With optB86b-vdW on r²SCAN geometries, we obtain for substitutional Al on the Nb site (AlNb) in hexagonal NbB$_{2}$ (niobium boride) in P6/mmm (remark: not checked against measurements) a defect formation energy of dissolved Al, chemical potentials fixed by bulk Al and bulk Nb of 2.29 eV.
Calculations on substitutional Ir on the P site (IrP) in hexagonal MoP (molybdenum phosphide) in P-6m2 (rich limits from the elemental reference phases or the onset of spontaneous vacancy formation, neglecting secondary compound phases) with RPBE on r²SCAN geometries (remark: not checked against measurements) yield a solution energy of Ir under Mo-rich conditions, relative to bulk Ir of 2.42 eV and a solution energy of Ir under P-rich conditions, relative to bulk Ir of 3.67 eV.
Calculations on Mn on N's site in Ta5N6 in P63/mcm with optB86b-vdW on r²SCAN geometries (remark: not checked against measurements; a structure wasn't relaxed in its final electronic state; the lone guest isn't fully relaxed) yield a heat of solution of manganese (references: bulk Mn, N$_{2}$) of 3.91 eV.
Calculations on substitutional Hf on the Mo site (HfMo) in tetragonal MoSi$_{2}$ (molybdenum silicide) in I4/mmm with RPBE on r²SCAN geometries (remark: not checked against measurements; may not be converged with the cell's size) yield a defect formation energy of dissolved Hf, chemical potentials fixed by bulk Hf and bulk Mo of 1.13 eV.
Calculations on Ar in an interstitial position (Ar$_{i}$) in tetragonal intermetallic TiAl$_{3}$ in I4/mmm (Ar replaces Al and the displaced Al goes off-lattice (lowest-energy site), 4 Ti/8 Al neighbours, vs. Ar gas) with r2SCAN (remark: not checked against measurements; the lowest interstitial has a host atom off its site, which may take a high barrier to reach; in the undisturbed crystal it would dissolve less, bind to vacancies much more strongly and perhaps move faster) yield a solution energy without ZPE correction of 8.40 eV and a dissolution energy including zero-point vibrational energy of 8.43 eV.
With RPBE on r²SCAN geometries, we obtain for Sc on Si's site in NiSi in Pnma (rich limits set by the pure elements or spontaneous vacancies, ignoring other compounds) (remark: not checked against measurements) a solution energy of Sc under Ni-rich conditions, relative to bulk Sc of -0.79 eV and a solution energy of Sc under Si-rich conditions, relative to bulk Sc of 0.14 eV.
Calculations on interstitial V in WN in Pm-3m with r2SCAN (remark: not checked against measurements) yield a dissolution energy of V, referenced to bulk V of -1.70 eV.
With r2SCAN, we obtain for substitutional Mg on the Ti site (MgTi) in orthorhombic TiSi (titanium silicide) in Pnma (remark: not checked against measurements) a defect formation energy of dissolved Mg, chemical potentials fixed by bulk Mg and bulk Ti of 2.44 eV.